Within r2SCAN-D4/SMD//B3LYP-D4, the aqueous cleavage of the Si-O bond of SiF2-O in the ring SiF2O(SiH2O) (a cluster model of strained SiO2) by F⁻ (3 further explicit waters, etchant at 1 mol/L, associative path) (remark: this method missed its lab check; the change with temperature is unreliable; rough, as its top isn't a saddle) is found to have a log10 of the Eyring rate per bond in s⁻¹ (80 °C, 1 mol/L of etchant) of 6.0.

Within LC-ωPBE-D3(BJ)/SMD//B3LYP-D4, the hydrolysis of the Si–O bond of Si(CH<sub>3</sub>)<sub>3</sub>-OCH<sub>2</sub>CH<sub>3</sub> in aqueous solution (direct mechanism in pure water, no adduct, 3 extra explicit H2O) (remark: this method missed its lab check; the change with temperature is unreliable) is found to have a log10 of the Eyring rate per bond in s⁻¹ (80 °C, in pure water) of -10.0 and a log10 of the Eyring rate per bond in s⁻¹ (160 °C, in pure water) of -7.4.